Q: What does RPBE//rev-vdW-DF2 give for SiClCH3* → CH3* + SiCl* on the Si-terminated (10-11) surface of hexagonal MoSi2?
A: The forward activation barrier from the adsorbed reactant is 1.20 eV.

Task: estimate the LAK on r²SCAN geometries result for an O atom (bonded to 2 Ga and 1 Zn; 2.84 Å from the defect) at an O vacancy holding one H (charge +1; as H on metal; the missing O was bonded to 2 Ga and 2 Zn; nearest metals Zn at 1.8 Å, Zn at 2.0 Å, Ga at 2.5 Å, Zn at 3.0 Å and Ga at 3.0 Å) in amorphous Ga-Zn oxide (Ga:Zn = 1:1) (remark: such values missed their lab check; a learned potential made the glass).
Answer: ¹⁷O quadrupolar coupling constant C_Q 4.39 MHz

Task: estimate the DFT-HSE06 result for Al replacing Zr (Al_Zr) in hafnium zirconate (space group #7) (polar orthorhombic phase, Hf and Zr in alternate (001) planes, charge 0, spin 1/2, about C1 symmetry, nucleus: Zr with 7 O at 2.04 to 2.29 Å, 3.68 Å from the atom with the most spin) (remark: a lower, rearranged state exists; the isotropic part is numerically unsure by about 3 MHz; the isotropic part lacks core polarization).
Answer: ⁹¹Zr hyperfine interaction tensor eigenvalue closest to zero 2.11 MHz, intermediate-magnitude principal value of the ⁹¹Zr hyperfine tensor 2.30 MHz and ⁹¹Zr hyperfine interaction tensor eigenvalue of greatest magnitude 2.62 MHz

Q: What does LDA on r²SCAN+rVV10 geometries give for the 180° domain wall on (010) in polar orthorhombic (Pca21) Hf0.917La0.042Ta0.042O2 (with the tetragonal pattern kept and the polar layers in register, one random arrangement of 216 sites) (remark: not checked against measurements; a layer may have turned towards the monoclinic phase)?
A: The DW energy is 418 mJ/m².

Task: estimate the DFT-HSE06 result for the complex formed by the Ga vacancy and Si replacing Ga (V_Ga–Si_Ga) in gallium mononitride (charge +1, spin 3/2, about C1 symmetry, nucleus: Ga with 4 N at 1.93 to 1.94 Å, 3.89 Å from the atom with the most spin, mean of 2 alike) (remark: a state with opposed spins is lower; the ground state is unsure; the isotropic part lacks core polarization).
Answer: ⁶⁹Ga principal hyperfine coupling constant (smallest in magnitude) -34.6 MHz, ⁶⁹Ga principal hyperfine coupling constant (second largest in magnitude) -34.8 MHz and largest-magnitude principal value of the ⁶⁹Ga hyperfine tensor -35.8 MHz

Task: estimate the DFT-r2SCAN result for an O atom (bonded to 3 In and 1 Zn; 2.81 Å from the defect) at interstitial H (charge +1; as a hydroxyl; nearest metals Zn at 2.3 Å, In at 2.6 Å, Ga at 2.7 Å, In at 2.7 Å and In at 2.9 Å) in In-Ga-Zn oxide (amorphous, 4:1:1 metal atomic ratio) (remark: not checked against measurements; a learned potential made the glass; includes a lasting rearrangement of the glass; without the cell's charged background, about 0.2 eV higher per unit of positive charge; with the core hole its sign may differ).
Answer: initial-state chemical shift of the O 1s binding energy from its mean in the defect-free film 0.29 eV and initial-state contribution to the O 1s binding energy shift, referenced to the same atom with no defect present 0.06 eV

Task: estimate the HSE06 on r²SCAN geometries result for an H atom (neighbours Ga at 1.67 Å (which has 4 O), In at 2.04 Å (5 O); nearest O at 2.48 and 2.49 Å) at an O vacancy holding one H (charge 0; as H on metal; the missing O was bonded to 3 In and 1 Ga; nearest metals Ga at 1.8 Å, In at 2.2 Å, In at 2.4 Å, In at 2.8 Å and Ga at 3.0 Å) in amorphous indium gallium oxide with an atomic In:Ga ratio of 1:2 (remark: not checked against measurements; a learned potential made the glass; this form is never the stable one in HSE06).
Answer: A_iso(¹H) 22.8 MHz, A_min(¹H) (hyperfine principal value of smallest magnitude) 20.3 MHz, A_mid(¹H) (hyperfine principal value of intermediate magnitude) 20.8 MHz and ¹H HFCC (largest-magnitude principal component) 27.3 MHz

Task: estimate the r²SCAN+rVV10 result for the reaction SnCl4(g) → SnCl3* + Cl* (dissociative adsorption) at the two atoms of the upper terrace's last dimer (bare Si and bare Si) on stepped Si(001)-(2×1) with rebonded SB steps, H-terminated except at the reaction site (lateral cell area of 4.73 nm²) (remark: not checked against measurements; a bare dimer is flat rather than buckled in some state).
Answer: E(product) − E(separated reactants) -3.15 eV

Task: estimate the transition-state theory on r²SCAN-D4//PBE0-D3(BJ) result for the gas-phase reaction Si(OEt)4 + H2S → Si(OEt)3(SH) + EtOH (remark: not checked against measurements; the barrier from the reactants' complex may be much higher).
Answer: log10(k_obs/s⁻¹) under pseudo-first-order conditions, 100 Pa co-reactant, 200 °C -10.9, log10(k_obs/s⁻¹) under pseudo-first-order conditions, 100 Pa co-reactant, 300 °C -8.7 and log10(k_obs/s⁻¹) under pseudo-first-order conditions, 100 Pa co-reactant, 400 °C -7.1

Q: What does rev-vdW-DF2 give for parallel-stacked bilayer H-MoTe2 (AbA BcB) (P⊥ = 0.5 GPa, sites bottom → top, anions uppercase) (remark: not checked against measurements; sensitive to the choice of valence shells)?
A: The perpendicular distance between facing atomic planes of neighbouring layers is 3.361 Å.

Q: What does LAK on r²SCAN geometries give for an O atom (bonded to 4 Zn; 3.14 Å from the defect) at an O vacancy holding one H (charge -1; as H on metal; the missing O was bonded to 4 Zn; nearest metals Zn at 1.8 Å, Zn at 1.8 Å, Zn at 2.2 Å, Zn at 2.7 Å and Zn at 3.3 Å) in amorphous gallium zinc oxide with an atomic Ga:Zn ratio of 1:5 (remark: such values missed their lab check; a learned potential made the glass; metals trap two of the electrons, and in HSE06 such forms are almost never as stable as charge +1)?
A: The ¹⁷O quadrupolar coupling constant C_Q is -3.26 MHz.

Task: estimate the r²SCAN on r²SCAN+rVV10 geometries result for a C atom (bonded to 3 H and Si; C-Si 1.84 Å) of intact adsorbed SiMe2(NMe2)2 on amorphous Al2O3 with 7.2 OH per nm² (coverage 0.90 per nm²) (remark: one small patch, and a learned potential made the glass; the surface is metastable, as it has a lower form).
Answer: ground-state QTAIM charge of C -0.80 e, C Bader charge (core-hole state, incl. hole charge) -1.44 e and ΔN_Bader of the adsorbate (core-hole state minus ground state, overestimates charge transfer) 0.09

Task: estimate the ωB97X-D3(BJ) result for gaseous InH2Ph⁻ (doublet, anion of: dihydrido(phenyl)indium).
Answer: centre-to-ligand In–H distance 1.783 Å, centre-to-ligand In–C distance 2.213 Å, angle C-In-H 108 degrees and ∠H–In–H 113 degrees

Task: estimate the transition-state theory on optB88-vdW//r²SCAN+rVV10 result for the reaction HfCp(NMe2)3 → C11H22HfN3* + H* (by C-H scission; HfCp(NMe2)3 = (cyclopentadienyl)tris(dimethylamido)hafnium) at a full inhibitor layer of C6H6 (bound by C6H6 → C6H6*; 2.5 per nm²) on Ru(0001) (clean surface) (1.57 nm² periodic slab, gas held at 10 Pa) (remark: not checked against measurements; the inhibitors move aside, over an unknown barrier; with estimated vibrations).
Answer: Arrhenius activation energy of the surface reaction starting from the adsorbed state at 250 °C 1.29 eV, log10 of the first-order rate constant for reaction of the adsorbed species, in s⁻¹, at 250 °C -4.1 and decadic logarithm of the reaction probability per incident molecule at 250 °C -15.1

Q: What does PBE0-D3(BJ)//ωB97X-D3(BJ) give for gaseous Ti(OEt)2⁻ (doublet, anion of: diethoxotitanium)?
A: The electronic energy difference E(quartet) − E(doublet) is 0.38 eV.

Task: estimate the a mean-field microkinetic model on r²SCAN+rVV10//rev-vdW-DF2 (worse than guessing on published processes) result for thermal atomic layer deposition of rhodium on Rh(211) from rhodium acetylacetonate (Rh(acac)3) and H2O (doses: 10 Pa for 2 s then 100 Pa for 10 s, with 5 s purges, acac: acetylacetonate) (remark: this model missed its lab check; every site acts as a step edge in the model; the model has no sink for the precursor's carbon, so any that stays limits growth; saturation is unsure, as dense layers rebuild the surface; the slab's lower magnetic state isn't used; self-limited growth).
Answer: net Rh GPC at 200 °C 0.88 atoms/nm², net Rh GPC at 300 °C 1.1 atoms/nm² and net Rh GPC at 400 °C 1.4 atoms/nm²